DFT results

| compound | symmetry | theory | remark | result |
|---|---|---|---|---|
| RbIrWO6 | Imma | HSE | - | calculated lowest direct bandgap 1.37 eV |
| cubic perovskite rubidium germanium triiodide | - | r²SCAN + spin-orbit coupling | - | spin-orbit-induced spin splitting in the valence band 0.00 meV; spin-splitting parameter α of the valence band 0.00 eV Å; CB split-off energy 0.19 eV; spin-orbit-induced spin splitting in the conduction band 0.00 meV; conduction band spin splitting parameter α$_{c}$ 0.00 eV Å |
| TiCrFeAl | F-43m | r²SCAN | - | 3p orbital population per Al atom (occupied states) 2.6; Al 3p-band center vs. VBM (occupied states) -2.89 eV |
| TiTaNiAu intermetallic | P4mm | r²SCAN | - | real part of the dielectric constant at a wavelength of 633 nm 8.5; imaginary part of the dielectric function at 633 nm 29 |
| Rb3KTc2O8 | P-3m1 | r²SCAN | - | Tc magnetic moment 0.41 μ_B |
| Mn2PtSe6 | C2/m | r²SCAN+rVV10 | - | effective mass of electrons in the layer plane 0.83 m_0; m$_{e}$* (DOS) 3.8 m_0; effective density of states in the conduction band at room temperature 1.8e+20 per cm³; separation between the lowest conduction band and the next one of the same spin 0.10 eV; effective mass of holes 0.87 m_0; intralayer hole effective mass 1.8 m_0 |
| Ag1 Al2 Br1 Te3 | Cm | r²SCAN+rVV10 | - | mean atoms-in-molecules (AIM) charge on Ag 0.22 e; mean atoms-in-molecules (AIM) charge on Al 2.04 e; mean atoms-in-molecules (AIM) charge on Te -1.19 e; mean atoms-in-molecules (AIM) charge on Br -0.75 e |
| Tl$_{3}$Ho$_{2}$ScSe$_{6}$ (thallium holmium scandium selenide) | C2/m | r²SCAN+rVV10 | - | effective mass of electrons along the crystallographic a axis 0.64 m_0; effective electron mass in the b direction 0.75 m_0; effective mass of electrons along the ab-plane normal 6.0 m_0 |
| Br2 I2 K2 Mn1 | C2/m | r²SCAN+U+rVV10 | - | m$_{e}$* 1.70 m_0 |
| BaCaZnSn | F-43m | r²SCAN | - | calculated direct band gap with SOC 0.37 eV |
| Ag1 B6 Ba7 O18 | P$\bar{1}$ | r²SCAN | - | second-order elastic constant C$_{44}$ 26.6 GPa; second-order elastic constant C$_{55}$ 31.6 GPa; second-order elastic constant C$_{66}$ 28.7 GPa; second-order elastic constant C$_{14}$ 4.2 GPa; second-order elastic constant C$_{15}$ 5.2 GPa; second-order elastic constant C$_{16}$ 1.1 GPa |
| As2 F9 Tl3 | P$\bar{3}$m1 | r²SCAN shifted to the HSE06 gap + spin-orbit coupling | - | refractive index at 589 nm (E ⊥ c) 1.83; real part of the refractive index for E ∥ c at 589 nm 1.79 |
| Y$_{5}$ScCu$_{6}$ intermetallic | Immm | r²SCAN | - | Im ε$_{inter}$ at ħω = 0.5 eV 60; Im ε$_{inter}$ at ħω = 0.75 eV 51; Im ε$_{inter}$ at ħω = 1 eV 30; Im ε$_{inter}$ at ħω = 1.25 eV 13; Im ε$_{inter}$ at ħω = 1.5 eV 7.3; Im ε$_{inter}$ at ħω = 2 eV 6.3 |
| Sr$_{3}$InN (strontium indium nitride) | Pm$\bar{3}$m | r²SCAN+rVV10 | - | shortest Sr–N distance 2.63 Å; shortest Sr–In distance 3.72 Å |
| Y$_{2}$InB$_{2}$ (yttrium indium boride) | Cmmm | r²SCAN | - | D(E$_{F}$) 0.52 per eV per atom |
| Tm$_{2}$CrS$_{4}$ (thulium chromium sulfide) | Pca2$_{1}$ | r²SCAN shifted to the HSE06 gap | 4f levels left out | calculated absorption edge offset above E$_{g}$ 0.29 eV; direct absorption edge (α = 10 μm⁻¹) 1.73 eV; direct-transition absorption coefficient α(589 nm) 21 per μm; ideal solar conversion efficiency of a 0.5 micron thick PV cell without phonon-assisted absorption 26.3 % |